Calculated properties

a-GaZnO (Ga:Zn = 2:1), O atom (bonded to 3 Ga at 1.82 to 2.19 Å), defect-free, quenched sample 4; r²SCAN with semicore states (remark: such values missed their lab check; a learned potential made the glass); nuclear quadrupole coupling constant C_Q of ¹⁷O 5.62 MHz